| crystal | space group | case | functional | formation energy [eV] |
|---|---|---|---|---|
| Ti4Cr2Ge5 | Ibam | Vac_Cr[0], μ_Cr at the Cr-rich limit | DFT-r2SCAN | 0.79 |